DFT results

LAK on r²SCAN geometries predicts that a Zn atom (bonded to 4 O at 1.89 to 2.05 Å) in InGaZnO4 with an amorphous structure (defect-free, quenched sample 3) (remark: such values missed their lab check; a learned potential made the glass) has a ⁶⁷Zn quadrupole coupling constant (C_Q) of 18.2 MHz.